Calculated properties

| Crystal | Space group | System | Method | Remark | Result |
|---|---|---|---|---|---|
| amorphous In-Ga-O with In:Ga = 1:5 | - | O atom (bonded to 1 In and 2 Ga; 3.99 Å from the defect) at interstitial H (charge -1; as H on metal; nearest metals Ga at 1.5 Å, Ga at 2.6 Å, Ga at 2.7 Å, In at 2.8 Å and Ga at 3.1 Å) | r²SCAN | such values missed their lab check; a learned potential made the glass; usually not the lowest form at this charge; includes a lasting rearrangement of the glass; the sign means little, as η is near 1 | quadrupole coupling C_Q of ¹⁷O 2.90 MHz; field-gradient asymmetry η 0.94 |
| the reaction CH3CH2OH* → CH2CH2OH* + H* on Rh(111) precovered with 1.9 (EtCp) per nm² | - | 1.57 nm² cell | optB88-vdW//rev-vdW-DF2 | the same calculation in rev-vdW-DF2 missed its lab check on clean surfaces' barriers; it binds differently on the clean surface; the clean surface's cell may differ in width | energy of the transition state less that on the clean surface, both relative to the gas 0.25 eV |
| germanium | - | N–Ga complex (N_Ge–Ga_Ge), at the measured lattice, charge 0, atom: Ge with 1 N at 2.08 Å and 3 Ge at 2.50 to 2.52 Å, 2.1 Å from the defect | r2SCAN ΔSCF | such values missed their lab check; one k-point can split like atoms by about 0.3 eV; less sure, as charge may have moved towards the hole | core-level Ge 2p binding-energy shift (relative to the perfect crystal) 0.64 eV; final-state (screening) part of the Ge 2p shift (relative to the perfect crystal) 0.08 eV |
| gaseous MoMe3 | - | name: trimethylmolybdenum | binary-encounter-Bethe (BEB) theory on G0W0 levels//ωB97X-D3(BJ) | not checked against measurements | total electron-impact ionization cross section at 8 eV 0.0359 Å²; total electron-impact ionization cross section at 10 eV 0.617 Å²; total electron-impact ionization cross section at 12 eV 1.82 Å²; total electron-impact ionization cross section at 15 eV 4.05 Å²; total electron-impact ionization cross section at 20 eV 8.06 Å²; total electron-impact ionization cross section at 30 eV 13.1 Å² |
| bare m-HfO2(-111) surface | - | surface Hf atom (bonded to 6 O, and to N of the adsorbate; 0.9 Å below the adsorbate-free surface's top heavy atom; one of 2 alike) beside intact adsorbed Sn(NMe2)4, adsorbed at an areal density of 0.76/nm² | HSE06 ΔSCF on r2SCAN+rVV10 geometries | its lab check passed, but had no case like this; less sure for a transition metal in a compound | core-level Hf 4f7/2 binding-energy shift (relative to the substrate's own line) -0.20 eV |
| Ti(CH3)Cl3 adsorbed on Si-terminated C54-TiSi2(111) precovered with 17.6 H per nm² | - | 1.36 nm² cell | optB88-vdW//rev-vdW-DF2 | the same calculation in rev-vdW-DF2 missed its lab check on clean surfaces; the surface itself rearranges; the layer rearranges into a higher form than its reference, and a lower one may exist; it may split as it lands; the layer has a lower arrangement that the search missed; the search may have missed a lower arrangement of the layer; may include a further rebuilding of the surface | adsorption energy (negative if bound) -0.62 eV |
| interstitial hydrogen near the interfaces of SiO2 with the two polar faces of GaN | - | 1.8 Å into the amorphous SiO2 from interface 1, the Ga face, (0001), of GaN against SiO2, bonded to 1 O at charge +1, bonded to 1 Ga at charge -1 | HSE | one site in one model; shallow levels aren't counted | stable charge with the Fermi level at the VBM of GaN 1 e; stable charge with the Fermi level at the CBM of GaN -1 e |
| elemental silicon | Fd-3m | interstitial F at the perfect screw dislocation, Burgers vector 1/2⟨110⟩, line along ⟨110⟩, core structure: glide set, reconstructed with a double period, one defect per 15.4 Å of line | r²SCAN | - | distance from F to its nearest atom (in the bulk, charge +1) 1.75 Å; Löwdin charge of F (in the bulk, charge +1) -0.41 e |
| boron nitride | P6_3/mmc | layered hexagonal form, [10-10] tension, lateral stresses zero | r2SCAN+rVV10 | - | Young's modulus (at small strain) 884 GPa |
| BN in the cubic F-43m structure with 3.12% of the N atoms replaced by Ge (2.7×10²¹ cm⁻³) | - | ordered doping, neutral 3m-symmetry centers, lattice parameters constrained to undoped r2SCAN values, excluding spin-orbit coupling | r²SCAN | not checked against measurements | theoretical band gap of the undoped host 4.990 eV |
| Fe-doped 2H-MoS2 (P63/mmc) with 4.17% of Mo sites substituted (7.7×10²⁰ cm⁻³) | - | bulk layered, fixed cell of the undoped crystal (r2SCAN+rVV10), periodic neutral dopants, C2v site, SOC excluded | TASK on r2SCAN+rVV10 geometries | not checked against measurements; another form is close in energy, and other methods may prefer it | energy of the conduction valley at K relative to the valley between Γ and K (undoped host) -0.071 eV; change on doping in the energy of the conduction valley at K relative to the valley between Γ and K -0.037 eV |
| hydrolysis of the Si-H bond of SiH(GeH3)2-H (a cluster model of SiGe) by water assisted by NH3 in aqueous solution | - | plus 3 explicit H2O, etchant conc. 1 M, proceeding associatively | ωB97M-V/C-PCM//B3LYP-D4 | this method missed its lab check; no saddle was found, so a constrained structure stands in for it | Gibbs energy of the second transition state relative to the separated reactants (Si-H breaks, 25 °C) 110.0 kJ/mol |
| reaction Al(N(CH3)2)3Cl* → Al(N(CH3)2)2Cl* + N(CH3)2* on Al/Cu-terminated η2-CuAl(001) (axes b < c < a) | - | - | harmonic transition-state theory on RPBE//rev-vdW-DF2 | DFT didn't follow the whole path | log10 of the forward rate constant in s⁻¹ (200 °C) 6.0; log10 of the forward rate constant in s⁻¹ (300 °C) 7.3; log10 of the forward rate constant in s⁻¹ (400 °C) 8.2; log10 of the backward rate constant in s⁻¹ (300 °C, per site at unit coverages) 1.7 |
| gaseous GaH(OH)2 | - | name: hydridodihydroxogallium | binary-encounter-Bethe (BEB) theory on Hartree-Fock orbitals with an ωB97M-V threshold | not checked against measurements | total electron-impact ionization cross section at 12 eV 0.0365 Å² |
| substitutional Ti at the Σ5(210)[001] symmetric tilt grain boundary in fcc Cu | - | one Ti per 0.14 nm² of grain boundary, 0 K tensile test along the boundary normal without Poisson contraction, 30-site bicrystal, smallest width 3.6 Å, boundary separation 12 Å, strain referenced to the pristine bicrystal length, tensile positive | RPBE | - | normal stress (at 16.5% strain) 13.2 GPa; normal stress (at 17.25% strain) 13.1 GPa |
| bare Mo(110) | - | band of the N-H stretch of NH bonded to two Mo and N (one mode per cell) at the reacting site after the step N2H4 → NHNH2* + H* (N2H4 dissociates at a bond to H), 1.1 nm² cell | GGA-PBEsol | such values missed their lab check in r2SCAN+rVV10; the product may have lower forms | harmonic wavenumber 3322 cm-1 |
| O vacancy with 2 added F atoms near the amorphous La2O3/amorphous SiO2 interface | - | depth in a-La2O3 = 0.5 Å, relative to interface 1 | HISS | one site in one model; not checked against measurements | binding energy (positive if bound) relative to 2 free F atoms (charge 0 before and after) 12.00 eV; binding energy (positive if bound) relative to 2 free F atoms (Fermi level at mid-gap of amorphous La2O3) 12.00 eV; binding energy (positive if bound) relative to 2 free F atoms (Fermi level at the CBM of amorphous La2O3) 14.33 eV |
| reaction IrCp(CO)2* → Ir(CO)2* + (Cp)* on Ir(111) precovered with 3.7 NH per nm² | - | slab area 1.61 × 10⁻¹⁴ cm² per cell | rev-vdW-DF2 | this method missed its lab check on clean surfaces' barriers; the layer has a lower arrangement that the search missed; the search may have missed a lower arrangement of the layer | energy of the transition state relative to the gas-phase reactant -2.47 eV; energy of the transition state less that on the clean surface, both relative to the gas 0.68 eV |
| aluminium nitride | - | vacancy–Ga complex (V_N–Ga_Al), total magnetization (μB): 0 for q = +1, 1 for q = 0 | r²SCAN | from an extrapolated curve; such barriers missed their lab check, and real ones can be far lower | classical capture barrier from the configuration-coordinate curves (electron capture at charge +1) 0.14 eV |
| freestanding (100)-oriented rutile GeO2 (P42/mnm) film 6 cation layers thick | - | 2×2 in-plane cell, uptake of 3 H2O per face per 51 Å² | PBEsol on r2SCAN+rVV10 geometries | not checked against measurements | energy relative to the bulk rutile (P42/mnm) phase and free H2O at 0 K -15.7 meV per cation |
| protolytic elimination of HBr from Ti(CH3O)2Br2 + CH3OH to form Ti(CH3O)3Br in the gas phase | - | - | transition-state theory with Eckart tunneling on ωB97M-V//ωB97X-D3(BJ) | this method missed its lab check on rates | log10 of the reaction probability per collision (100 °C, high-pressure limit) -6.2; log10 of the reaction probability per collision (200 °C, high-pressure limit) -6.1; log10 of the reaction probability per collision (300 °C, high-pressure limit) -6.0; log10 of the reaction probability per collision (400 °C, high-pressure limit) -6.0 |
| amorphous Ga-Zn-O with Ga:Zn = 5:1 | - | Ga atom (bonded to 5 O; 3.36 Å from the defect) at an O vacancy holding one H (charge -1; as H on metal; the missing O was bonded to 3 Ga; nearest metals Ga at 1.6 Å, Ga at 2.1 Å, Ga at 2.2 Å, Zn at 3.2 Å and Ga at 3.6 Å) | r²SCAN | such values missed their lab check; a learned potential made the glass; metals trap two of the electrons | quadrupole coupling C_Q of ⁷¹Ga 11.4 MHz; field-gradient asymmetry η 0.58 |
| second transition state in the aqueous cleavage of the Hf-O bond of Hf(OH)2F-OHf(OH)3 (a cluster model of HfO2) by H2O2 (keeping its O-O bond) | - | 3 further explicit waters, etchant at 1 mol/L, a path on which the metal first binds the new group; at this point: H transfer | B3LYP-D4/C-PCM | - | magnitude of the imaginary frequency 63 cm-1 |
| amorphous In-Ga-O with In:Ga = 1:1 | - | Ga atom (neighbours O at 1.82, 1.91, 1.94 and 2.03 Å; H at 1.62 Å; nearest metal Ga at 2.99 Å; 1.62 Å from the defect) at interstitial H (charge -1; as H on metal; nearest metals Ga at 1.6 Å, In at 2.0 Å, Ga at 2.7 Å, In at 2.7 Å and Ga at 3.3 Å) | r²SCAN | such values missed their lab check; a learned potential made the glass; usually not the lowest form at this charge | quadrupole coupling C_Q of ⁷¹Ga -10.4 MHz; field-gradient asymmetry η 0.33 |
| F-terminated α-quartz SiO2(0001) (9.7 F/nm²) | - | etch step (*O)SiF3 + ClF3(g) → *OClF2 + SiF4(g) (ClF3 breaking the last Si-O back bond; once the site has reacted with 1 HF), simulation box with 1.44 nm² in-plane area | HSE06-D3(BJ)//r2SCAN+rVV10 | r2SCAN+rVV10 missed its lab check on barriers; a higher saddle may lie on the way; a lower path may exist; the saddle covers only a later part of the step | activation barrier (from the adsorbed state) 1.92 eV; transition-state energy (relative to the separated reactants) 1.74 eV; overall barrier (largest rise from any state to a later one, desorption included) 1.92 eV |
| a-In–Ga–Zn–O with cation ratio In:Ga:Zn = 1:3:6 | - | Ga atom (with a share of the trapped electrons; neighbours O at 1.88, 1.90 and 1.94 Å; nearest metal Zn at 2.53 Å; 1.61 Å from the defect) at an O vacancy (charge 0; the missing O was bonded to 1 Ga and 3 Zn; nearest metals Ga at 1.6 Å, Zn at 1.6 Å, Zn at 2.1 Å, Zn at 2.4 Å and Ga at 3.4 Å) | r²SCAN | such values missed their lab check; a learned potential made the glass | quadrupole coupling C_Q of ⁷¹Ga -11.2 MHz; field-gradient asymmetry η 0.38 |
| rhombohedral lanthanum aluminium oxide | - | substitutional vanadium impurity at the Al site | r²SCAN | - | Bader charge of the V atom (defect charge +2) 2.37 e; Bader charge of the V atom (defect charge +1) 2.19 e; Bader charge of the V atom (defect charge 0) 1.91 e; Bader charge of the V atom (defect charge -1) 1.57 e |
| the gas-phase oxidative addition Pt(CH3)2(CO) + CH3OH → PtH(CH3O)(CH3)2(CO) | - | - | transition-state theory with Eckart tunneling on ωB97M-V//ωB97X-D3(BJ) | this method missed its lab check on rates; may be far slower at low pressure | log10 of the reaction probability per collision (100 °C, high-pressure limit) -20.4; log10 of the reaction probability per collision (200 °C, high-pressure limit) -17.3; log10 of the reaction probability per collision (300 °C, high-pressure limit) -15.1; log10 of the reaction probability per collision (400 °C, high-pressure limit) -13.6 |
| thermal ALD of RuSi on Ru/Si-terminated CsCl-type RuSi(110) from Ru(Me-amd)2(CO)2, then SiH4, then H2 | - | doses: 10 Pa for 2 s then 100 Pa for 10 s then 100 Pa for 10 s, with 5 s purges, Me-amd: N,N'-dimethylacetamidinate | a mean-field microkinetic model on optB88-vdW//rev-vdW-DF2 (worse than guessing on published processes) | this model missed its lab check; growth from the precursor alone may be false; the model has no sink for the precursor's carbon, so any that stays limits growth; saturation is unsure, as dense layers rebuild the surface; self-limited growth, off the film's composition, with solid Si3N4 favoured | net Ru growth per cycle (300 °C) 1.3 atoms/nm²; net Si growth per cycle (300 °C) 2.0 atoms/nm² |
| unterminated 4H-SiC(11-20) surface | - | surface Si atom (bonded to 3 C, and to O of the adsorbate; 0.1 Å below the adsorbate-free surface's top heavy atom) beside intact adsorbed EtOH, adsorbed at an areal density of 0.93/nm² | r2SCAN on r2SCAN+rVV10 geometries | at best metastable, as a reacted form is lower | Bader charge of Si (ground state) 2.84 e; Bader charge of Si (with the core hole, counting its charge) 2.12 e |
| amorphous In-Zn oxide (In:Zn = 2:1) | - | Zn atom (bonded to 4 O; 2.78 Å from the defect) at interstitial H (charge +1; as a hydroxyl; nearest metals In at 2.6 Å, In at 2.7 Å, In at 2.7 Å, Zn at 2.8 Å and In at 2.9 Å) | HSE06 on r2SCAN geometries | such values missed their lab check; a learned potential made the glass; includes a lasting rearrangement of the glass | quadrupole coupling C_Q of ⁶⁷Zn -31.6 MHz |
| Hf0.5Zr0.5O2 (Pca2₁) doped with Sn at 6.25% of the cation sublattice | - | single-domain (111) epitaxial film at +2% in-plane biaxial strain, single Hf15Zr15Sn2O64 SQS, 1 ∥ long axis, 3 ∥ polarization defined relative to the fluorite phase | DFT-LDA | not checked against measurements | elastic constant C11 304 GPa; elastic constant C22 378 GPa; elastic constant C33 369 GPa; elastic constant C23 115 GPa; elastic constant C13 79 GPa; elastic constant C12 112 GPa |